DFT results

According to DD-PBE0, Cl on O's site in amorphous In-Ga-Zn oxide (In:Ga:Zn = 2:3:1) (remark: a learned potential made the glass; not checked against measurements; the sites that gave a value needn't be typical) has a standard deviation σ of the site-resolved reaction energies for filling oxygen vacancies of charge 0 from ½Cl2 to give defects of charge +1 with the Fermi level at the bottom of the conduction band of 0.62 eV and a standard deviation σ of the site-resolved reaction energies for filling oxygen vacancies of charge +2 from ½Cl2 to give defects of charge +1 with the Fermi level at the bottom of the conduction band of 0.61 eV. According to CCSD(T)//ωB97X-D3(BJ), electron-impact ion-pair formation from gas-phase CrO2(OH)2 yielding CrO2(OH)⁺ and OH⁻ (remark: not checked against measurements; some of this molecule's thresholds have a large triples correction) has an Eth (thermochemical, 0 K) of 11.88 eV.